Calculated properties

At the r²SCAN level, Al2Cu2PdRhTi2 (#115) shows a volume-normalized absorption cross section of a small nanosphere in water (400–700 nm) of 14 μm²/μm³ and a volume-normalized absorption cross section of a small nanosphere in water (700–1350 nm) of 4.4 μm²/μm³.
According to r²SCAN, BiTiSbO6 (P312) has a mean Bader effective charge QB of Bi of 2.12 e, a mean Bader effective charge QB of Ti of 2.35 e, a mean Bader effective charge QB of Sb of 3.07 e and a mean Bader effective charge QB of O of -1.26 e.
At the r2SCAN+U+rVV10 level, the thallium bismuth vanadium iodide TlBiVI6 (#149) shows a splitting between the top valence band and the next same-spin band of 0.00 eV.
At the r²SCAN level, MnPd12Au5 intermetallic (#12) shows a μ_Mn of 4.25 μB.
According to r²SCAN, the tantalum aluminum boride Ta10Al6B (#162) has a modulus of elasticity in shear of 104 GPa, a Young modulus of 263 GPa, a Poisson's ratio of 0.27, a crystallographic density Dx of 11.9 g/cm^3, a bulk modulus of 190 GPa and a universal anisotropy factor AU of 0.36.
According to r2SCAN+rVV10, the rubidium potassium niobium bromide RbKNbBr6 (#163) has a magnetization of 0.035 T.
According to r²SCAN, SrAg2Zn3 intermetallic (#191) has a volume-normalized absorption cross section of a small nanosphere in water (400–700 nm) of 25 μm²/μm³ and a volume-normalized absorption cross section of a small nanosphere in water (700–1350 nm) of 3.2 μm²/μm³.
According to r²SCAN, FeCoIr6 (P4/mmm) has a density of states at the Fermi level of 0.78 per eV per atom.
According to r²SCAN, the zirconium molybdenum indium carbide Zr2Mo4In3C3 (#15) has a Mo–C nearest-neighbor distance of 2.12 Å, a Zr–C nearest-neighbor distance of 2.29 Å and a distance between nearest indium atoms of 2.97 Å.
According to r²SCAN, BaMg11Pd intermetallic (#12) has a mean Bader effective charge QB of Ba of 1.01 e and a mean Bader effective charge QB of Pd of -5.18 e.
At the r²SCAN level, ScZrZn4 intermetallic (#216) shows a Sc 3d partial density of states at the Fermi level per eV per Sc atom of 1.06, a Zr 4d partial density of states at the Fermi level per eV per Zr atom of 1.43 and a Zn 3d partial density of states at the Fermi level per eV per Zn atom of 0.013.
According to r2SCAN+U, the zinc nickel manganese fluoride ZnNiMnF6 (#163) has a net spin moment of 0.33 μB/atom.
At the r2SCAN+rVV10 level, C4H9Br2NO2Pb2 (P-1) shows an electron DOS effective mass of 2.8 m_0, a CB effective density of states at 300 K of 1.2e+20 cm^-3, an energy distance from the lowest conduction band to the next of 0.11 eV, a hole effective mass mp* of 1.4 m_0, a hole density-of-states effective mass of 1.3 m_0 and an effective DOS Nv (T = 300 K) of 3.6e+19 cm^-3.
At the r²SCAN level, the potassium beryllium hydride KBeH3 (#14) shows an effective electron mass in the b direction of 0.45 m_0, a conduction-band effective mass at 21° from the a axis of 2.5 m_0 and a me* (14° from [101]) of 3.1 m_0.
At the r²SCAN level, Sr5Al2Bi intermetallic (#140) shows a plasma frequency of 1.62 eV, a root-mean-square Fermi velocity of 3.03 ×10⁵ m/s, a ρ·λ of 64.4 ×10⁻¹⁶ Ω m², a minimum plasma energy ħω_p of 1.43 eV, a maximum plasma energy ħω_p of 1.70 eV and a ρλ product along the best axis of 57.3 ×10⁻¹⁶ Ω m².
At the r²SCAN level, the 99Ru Mössbauer spectrum of Zr2NiRuSb2 (I-42d) shows a Ru Mössbauer isomer shift with respect to ruthenium metal of -0.32 mm/s, a nuclear quadrupole coupling constant of ruthenium of 0.05 mm/s, a Vzz(Ru) of 0.59 ×10²¹ V/m² and a ruthenium electric field gradient (EFG) asymmetry parameter of 0.00.